Computed values

We ran PBE+U on BaNdFe2O5 (Pmma) and found that its unit-cell parameter a is 8.198 angstrom, its lattice parameter b is 3.956 angstrom and its c lattice constant is 7.754 angstrom. We ran revTPSS on monoclinic Ru3NiGeSi3 (Pm, monoclinic) (remark: doubtful: it includes the strain energy of another functional's geometry) and found that its E_form is -0.6 eV/atom. When orthorhombic ordered In0.5Ga0.5Se (I222, orthorhombic) (+2% biaxial strain in the (001) plane, other dimensions held) is calculated with HSE06@PBE, the calculated direct band gap is 0.692 eV. When PbBr2 (Pnma) (on the lattice of PbCl2) is calculated with HSE06, the calculated band-gap energy is 3.9 eV. When orthorhombic Ga4As3Bi (Pmm2, orthorhombic) (-1.5% biaxial strain in the (001) plane) is calculated with RPBE, the mean density of states in a window of roughly ±0.2 eV centred on E_F is 0.014 states/eV per atom. We ran r2SCAN on Ag5CuSn2 (Pmm2) (-3% biaxial strain in the (010) plane, other dimensions held) and found that its mean density of states in a window of roughly ±0.2 eV centred on E_F is 0.251 states/eV per atom. We ran PBEsol on tetragonal CsSi (I41/acd, tetragonal) (+2.25% biaxial strain in the (100) plane, other dimensions held) and found that its nearest-neighbor distance averaged over all atoms is 3.073 angstrom, its shortest Si–neighbor distance in the first coordination shell is 2.431 angstrom and its longest center-to-vertex distance in the Si coordination polyhedron is 2.443 angstrom. When tetragonal Ba2TiNbO6 (P4/mmm, tetragonal) is calculated with MACE-MPA-0 (machine-learned potential), the shear modulus (VRH average) is 87.56 GPa, the Young's modulus (Voigt–Reuss–Hill average) is 221.7 GPa, the isotropic Poisson ratio (VRH) is 0.266, the v_L (polycrystal) is 6.679 km s⁻¹, the polycrystalline shear wave velocity is 3.771 km s⁻¹ and the θ_D from the mean sound velocity is 520.7 K.